PBEsol gives MgZn3STe3 [R3m] a K0 of 50 GPa.